We ran rigid-ion Morse (force field) on BaFe2O6Ti (space group R3) (+2% uniaxial strain along [0001]) and found that its cell volume per atom is 12.0 Å3/atom. We ran revPBE on CrF7K3 (space group P4/mbm) (-1.5% uniaxial strain along [100]) and found that its magnetization M is 0.18 μB/atom. When a two-dimensional (2D) nanosheet of Bi2SeTe2 (+1% biaxial strain in its plane) is calculated with WC, the directional harmonic mean hole mass ⟨1/m_h*⟩⁻¹ is 0.509 m_e. We ran optB88-vdW on L12 FeNi3 and found that its magnetization M is 1.16 μB/atom. Measurements on it find a saturation moment per atom of 1.2 μB (Cu3Au type, ordered, approximate). When BiClMnS2 (space group C2/m) (+2% biaxial strain in the (001) plane) is calculated with BLYP+U, the magnetization M is 1.00 μB/atom. We ran DFT (PBE) on NbWSi4 (space group F222) and found that its electronic DOS g(E_F) is 0.487 states/eV per atom. When CuF4Sb (space group R-3m) is calculated with DFT (PBE), the formation enthalpy is -1.66 eV/atom. We ran optB86b-vdW on CRe2SiY (space group Cmcm) (at 2 GPa) and found that its density of states within about 0.2 eV of the Fermi energy is 0.444 states/eV per atom. We ran MACE-MPA-0+D3(BJ) (machine-learned potential) on LuNbO8Si2 (space group I-4m2) and found that its single-crystal elastic constant C44 is 87.98 GPa, its isotropic Poisson ratio (VRH) is 0.306, its polycrystalline longitudinal elastic wave velocity v_l is 7.686 km/s, its polycrystalline transverse sound velocity is 4.064 km/s and its Debye temperature derived from elastic moduli is 608.2 K. We ran r2SCAN meta-GGA on CaCoCr4O8 (space group F-43m) (remark: not the ground state; doubtful) and found that its electron effective mass is 2.44 m_e. When Co5Pd2Pt3 (space group P2/m) (spins ferromagnetic) is calculated with DFT (PBE), the magnetization M is 1.09 μB/atom. When PbS4Zn3 (space group R3m) (on the lattice of PbCd3S4) is calculated with r2SCAN meta-GGA, the electron effective mass is 0.88 m_e.